Formula & Symmetry & Case & Theory & Remark & Result \\
\hline
chalcopyrite copper aluminium disulphide & - & Al interstitial, at the chemical potential limit most favorable to the defect & r2SCAN with HSE06 band edges & - & formation energy (E$_{F}$ = E$_{g}$/2) 4.55 eV \\
orthorhombic Ba$_{3}$SnTeS$_{4}$ & Cmcm, orthorhombic & substitutional F impurity at the S site, 8f (0, 0.11, 0.55), growth conditions giving the lowest defect formation energy & r2SCAN+rVV10 with HSE06 band edges & - & formation energy at the VBM for charge state +1 0.17 eV; formation energy at the VBM for charge state 0 1.58 eV; formation energy at the VBM for charge state -1 2.46 eV \\
MnFeTe2 & P-4m2 & (001) surface, ending in Te over MnFe & r2SCAN+rVV10 & - & μ$_{loc}$ (topmost Mn atoms) 3.99 Bohr magnetons; μ$_{loc}$ (topmost Fe atoms) 3.22 Bohr magnetons \\
alpha-TiNBr & Pmmn & Br on N's site & HSE06 & further charges may be stable & (2+/+) CTL above the VBM 1.56 eV; (2+/+) CTL below the CBM 0.04 eV; (+/0) CTL above the VBM 1.59 eV; (+/0) CTL below the CBM 0.01 eV \\
orthorhombic MgSn$_{2}$O$_{3}$ (magnesium tin oxide) & Pnma, orthorhombic & (100) surface plane, O-terminated, with MgSn and Sn beneath & r2SCAN & - & surface formation energy 0.58 J m-2 \\
orthorhombic Mg$_{8}$B$_{5}$N$_{10}$I & Imma, orthorhombic & I monovacancy & r2SCAN with HSE06 band edges & - & (+/0) CTL above the VBM 2.97 eV; (+/0) CTL below the CBM 0.96 eV; (0/-) CTL above the VBM 3.86 eV; (0/-) CTL below the CBM 0.07 eV \\
ScNi2In & Fm-3m & neutral In vacancy, In-rich & r2SCAN & ends as Ni on In's site beside a vacancy of Ni & energy of formation with atoms fixed at their unrelaxed positions 3.59 eV; change in net magnetic moment 0.0 Bohr magnetons \\
InGaZnO4 & P2/m & Al on Zn's site next to N on O's site, an ordered alloy & HSE06 & Al_Zn–N_O(+5) has rearranged away from the named sites; Al_Zn–N_O(+5) may not be converged; the host may rearrange around Al_Zn–N_O(+5) & metastable (5+/4+) CTL above the VBM 1.14 eV; metastable (5+/4+) CTL below the CBM 1.85 eV \\
trigonal intermetallic MnCo$_{3}$Ga$_{2}$(0001) surface & P$\bar{3}$m1, trigonal & terminated by a half-occupied layer of Co, with Ga beneath & r2SCAN & - & work function 4.38 eV \\
monoclinic dimagnesium tricarbide (Mg$_{2}$C$_{3}$) & C2/m, monoclinic & hole trapped by its own lattice distortion & r2SCAN & no self-trapped carrier was found & self-trapping energy 0.00 eV \\
CdI2-type zirconium(IV) selenide & - & electron trapped by its own lattice distortion & r2SCAN+rVV10 & no self-trapped carrier was found & self-trapping energy 0.00 eV \\
Mn3FeO8 & R-3m & - & r2SCAN+U+rVV10 & - & net magnetic moment μ 0.92 μ_B/atom \\
Mg6Se5S & C2/m & Mg vacancy, site 8j at 0.24 0.34 0.75, in the growth that favours it most & r2SCAN with HSE06 band edges & - & formation energy (E$_{F}$ = E$_{g}$/2) 0.23 eV \\
monoclinic ordered Hf$_{0.5}$Zr$_{0.5}$O$_{2}$ & Pc, monoclinic & Y–Sr defect pair (Y$_\text{Hf}$–Sr$_\text{Hf}$), chemically ordered alloy & r2SCAN & - & metastable (-/2-) CTL above the VBM 0.66 eV; metastable (2-/3-) CTL above the VBM 0.61 eV \\
double perovskite tricalcium tellurate & - & substitutional C impurity at the O site, crystallographic site 4e, x/a = 0.26, y/b = 0.73, z/c = 0.43 & HSE06 & - & (4+/2+) CTL above the VBM 2.49 eV; (4+/2+) CTL below the CBM 2.96 eV; (-/2-) CTL above the VBM 4.44 eV; (-/2-) CTL below the CBM 1.01 eV \\
monoclinic ZrO2 & P21/c & Cl on O's site next to Hf on Zr's site & PBE0 & Cl_O–Hf_Zr(+3) has rearranged away from the named sites; the host may rearrange around Cl_O–Hf_Zr(+3) & (3+/+) CTL above the VBM 0.93 eV \\
Co$_2$HoIn(1 0 1) surface & Pmma, No. 51 & top layer Ho, then Co and, on the other side, top layer Co, then In & r2SCAN & - & surface energy averaged over both terminations 1.54 J m-2; tensile surface stress averaged over both faces and all in-plane directions 1.8 N/m \\
triclinic RbInGe$_{2}$Br$_{8}$ & P$\bar{1}$, triclinic & - & r2SCAN+rVV10 & - & formation enthalpy -0.90 eV/atom \\
trigonal Bi$_{2}$In$_{4}$S$_{9}$ (bismuth indium sulfide) & P$\bar{3}$c1, trigonal & substitutional Mg impurity at the In site, defect at 4d (1/3, 2/3, 0.32), optimal synthesis conditions for its formation & r2SCAN with HSE06 band edges & further charges may be stable & formation energy (E$_{F}$ = E$_{g}$/2) 0.11 eV \\
monoclinic RbIn$_{3}$S$_{5}$ (rubidium indium sulfide) & P2/m, monoclinic & (101) surface plane, terminated by a half-occupied layer of Rb, with Rb and S beneath, from the bulk band edges & HSE06 & - & ionization potential 4.97 eV \\
orthorhombic K$_{2}$AuP (potassium gold phosphide) & Cmcm, orthorhombic & substitutional Tm impurity at the Au site & r2SCAN+rVV10 with HSE06 band edges & - & ZPL energy for hole capture by the 0 charge state 0.84 eV; lattice reorganization energy λ (h⁺ capture, initial q = 0) 0.18 eV; luminescence band maximum for radiative capture of a hole by the defect with charge 0 0.66 eV; PL FWHM (300 K, hole capture, initial charge 0) 0.23 eV \\
Lu2Ti4O11 & C2/c & Ti on Lu's site & HSE06 & - & (+/0) CTL above the VBM 3.57 eV; (+/0) CTL below the CBM 1.24 eV; (0/-) CTL above the VBM 4.12 eV; (0/-) CTL below the CBM 0.69 eV \\
rutile tin(IV) oxide & - & H–vacancy defect pair (H$_\text{i}$–V$_\text{Sn}$) & HSE06 & v_Sn–H_i(+1) can rearrange into a lower defect; the host may rearrange around v_Sn–H_i(+1); v_Sn–H_i can rearrange into a lower defect; another spin is within 0.1 eV & net spin moment at charge +1 0 Bohr magnetons \\
orthorhombic Y$_{2}$TeSe$_{2}$ & Immm, orthorhombic & H at an interstitial site & r2SCAN+rVV10 with HSE06 band edges & - & (+/-) CTL above the VBM 1.40 eV; (+/-) CTL below the CBM 0.74 eV \\